Simulation summary

Na4Cu3FeO8 (space group P-1) was studied in r2SCAN+U, where its largest atomic moment equals 3.96 μB and its lead of parallel spins over the best other order equals -48 meV per magnetic atom.